DFT results

Calculations on BH* → B* + H* on Mo(321) with r2SCAN+rVV10//rev-vdW-DF2 (remark: the same calculation in rev-vdW-DF2 missed its lab check) yield an energy barrier for the surface reaction from the adsorbed initial state of 0.36 eV.
With RPBE//rev-vdW-DF2, we obtain for CH3CH2OH* → CH3CH2O* + H* on ethylbenzene-precovered Ru(0001) (1.3 molecules/nm²) (1.59 nm² cell, PhEt: ethylbenzene) (remark: the reactant is unbound in this method, so this means little) an energy barrier for the surface reaction from the adsorbed initial state of 0.88 eV.
Calculations on the surface reaction cyclo[CH2CH2CH2CHCHCH](ads) → chd(ads) + H(ads) on Ir(211) (chd: 1,3-cyclohexadiene) with rev-vdW-DF2 (remark: this method missed its lab check) yield an energy barrier for the surface reaction from the adsorbed initial state of 0.37 eV.
With rev-vdW-DF2, we obtain for H transfer from adsorbed SiH2N(CH3)2 to the Si/Ti-terminated C54-TiSi2(131) surface (unit cell with a < b < c) to give SiHN(CH3)2* and H* (remark: this method missed its lab check) an energy barrier for the surface reaction from the adsorbed initial state of 0.81 eV.
Calculations on the reaction CCC* → C2* + C* on Si-terminated tetragonal MoSi2(112) with rev-vdW-DF2 (remark: this method missed its lab check; the surface itself rearranges) yield an energy barrier for the surface reaction from the adsorbed initial state of 1.75 eV.
Calculations on the reaction SiHF2* → SiHF* + F* on Rh(111) with optB88-vdW//rev-vdW-DF2 (remark: the same calculation in rev-vdW-DF2 missed its lab check) yield an energy barrier for the surface reaction from the adsorbed initial state of 1.29 eV.
Calculations on the reaction Rh(CH3C(O)CHC(CH2)O)(CO)2* → Rh(CO)2* + CH3C(O)CHC(CH2)O* on Si-terminated MnP-type RhSi(011) (axes b < a < c) with RPBE//rev-vdW-DF2 (remark: only an estimate, as no saddle converged) yield an energy barrier for the surface reaction from the adsorbed initial state of 0.05 eV.